Calculated properties

Crystal; System; Functional; Remark; Cl 2p3/2 binding energy shift relative to Cl bonded to S in gas-phase SOCl2 [eV]
α-cristobalite SiO2(101) with OSiMe3 and OH coverages of 2.4 and 2.4 nm⁻²; "Cl atom (in Cl2OS; bonded to S; Cl-S 2.43 Å) of reacted SOCl2 (turned into CH3Cl2OS (with CH3 from the slab, on Si)), surface coverage 0.61 nm⁻²"; PBEsol ΔSCF on r²SCAN+rVV10 geometries; "not checked against measurements; one of several forms of this termination; other products may be lower"; -4.34